DFT results

CsBiCl6 (space group R-3) was studied in vdW-DF3-opt2, where its heat of formation equals -1.13 eV atom⁻¹.
Within r2SCAN meta-GGA, ErAsSe (space group Pnma) is found to have a heat of formation of -1.64 eV atom⁻¹.
orthorhombic aluminum zirconium telluride (AlZrTe) (space group Cmcm, orthorhombic) was studied in DFT (PBE), where its heat of formation equals -0.55 eV atom⁻¹.
cubic thallium titanium oxide (Tl2Ti2O7) (space group Fd-3m, cubic) was studied in r2SCAN+rVV10, where its heat of formation equals -2.16 eV atom⁻¹.
NaSrBi2O6 (space group Pmc21) was studied in DFT (PBEsol), where its heat of formation equals -1.55 eV atom⁻¹.
tetragonal GdOBr (space group P4/nmm, tetragonal) was studied in r2SCAN+rVV10, where its heat of formation equals -3.22 eV atom⁻¹.
Within r2SCAN meta-GGA, monoclinic Ba2Zn2ClF7 (space group P21/m, monoclinic) is found to have a heat of formation of -3.27 eV atom⁻¹.
orthorhombic lithium zirconium osmium silicide (LiZr2Os3Si3) (space group Amm2, orthorhombic) was studied in r2SCAN meta-GGA, where its heat of formation equals -0.66 eV atom⁻¹.
Within DFT (PBE), TaBeB4 (space group P6/mmm) is found to have a heat of formation of -0.24 eV atom⁻¹.
Within r2SCAN meta-GGA, tetragonal palladium platinum silicide (PdPt4Si) (space group I4/mcm, tetragonal) is found to have a heat of formation of -0.35 eV atom⁻¹.
trigonal Pb3ZnSi5O14 (space group P321, trigonal) was studied in r2SCAN meta-GGA, where its heat of formation equals -2.42 eV atom⁻¹.
Pb2CoNbO6 (space group I4mm) was studied in r2SCAN+U, where its heat of formation equals -1.89 eV atom⁻¹.
orthorhombic Cd(NH3)2Br2 (space group Cmcm, orthorhombic) was studied in r2SCAN+rVV10, where its heat of formation equals -0.63 eV atom⁻¹. Measurements on Cd(NH3)2Br2 (phase not stated) find a formation enthalpy of -131.5 kcal/mol, or -0.5184 eV/atom (298 K).
tetragonal BaRhPb intermetallic (space group P4/nmm, tetragonal) was studied in DFT (PBE), where its heat of formation equals -0.36 eV atom⁻¹.
rhombohedral sodium lutetium sulfide (NaLuS2) (space group R-3m, rhombohedral) was studied in r2SCAN meta-GGA, where its heat of formation equals -2.11 eV atom⁻¹.
Within r2SCAN+rVV10, orthorhombic potassium beryllium zinc phosphide (K2BeZnP2) (space group Pmmn, orthorhombic) is found to have a heat of formation of -0.56 eV atom⁻¹.
tetragonal barium ruthenium boride (BaRu2B2) (space group I4/mmm, tetragonal) was studied in r2SCAN meta-GGA, where its heat of formation equals -0.36 eV atom⁻¹.
Within r2SCAN meta-GGA, tetragonal LiAl2PN4 (space group I-42m, tetragonal) is found to have a heat of formation of -1.29 eV atom⁻¹.
trigonal lanthanum fluoride (LaF3) (space group P-3c1, trigonal) was studied in r2SCAN meta-GGA, where its heat of formation equals -4.49 eV atom⁻¹. In the lab, LaF3 (P-3c1) shows a formation enthalpy of -421 kcal/mol (298 K).
Within r2SCAN meta-GGA, tetragonal U2N2BrCl (space group P4mm, tetragonal) is found to have a heat of formation of -1.94 eV atom⁻¹.
Within DFT (PBE), orthorhombic CsBaAu2 intermetallic (space group Pmmn, orthorhombic) is found to have a heat of formation of -0.54 eV atom⁻¹.
Within r2SCAN meta-GGA, CaZnGa2O5 (space group Cmcm) is found to have a heat of formation of -2.23 eV atom⁻¹.
monoclinic cesium copper selenide (Cs3Cu4Se4) (space group C2/m, monoclinic) was studied in DFT (PBE), where its heat of formation equals -0.62 eV atom⁻¹.
Within r2SCAN+rVV10, HfS2 (space group P63/mmc) is found to have a heat of formation of -1.56 eV atom⁻¹.
tetragonal lithium titanium sulfide (Li4TiS4) (space group I-4, tetragonal) was studied in r2SCAN+rVV10, where its heat of formation equals -1.45 eV atom⁻¹.
Within r2SCAN+rVV10, TlHgAsS3 (space group Cmce) is found to have a heat of formation of -0.30 eV atom⁻¹.
Within r2SCAN meta-GGA, trigonal titanium niobium carbide (Ti2NbC3) (space group P-3m1, trigonal) is found to have a heat of formation of -0.89 eV atom⁻¹.
cubic AuInGa intermetallic (space group F-43m, cubic) was studied in r2SCAN+rVV10, where its heat of formation equals -0.22 eV atom⁻¹.
hexagonal SrCoO3 was studied in r2SCAN+U, where its heat of formation equals -1.93 eV atom⁻¹.
trigonal rhodium gallium germanide (Rh2Ga2Ge) (space group P-3m1, trigonal) was studied in r2SCAN meta-GGA, where its heat of formation equals -0.51 eV atom⁻¹.
glaserite K3Na(SO4)2 was studied in r2SCAN meta-GGA, where its heat of formation equals -2.03 eV atom⁻¹.
Within r2SCAN meta-GGA, triclinic LiPbP3O9 (space group P-1, triclinic) is found to have a heat of formation of -2.28 eV atom⁻¹.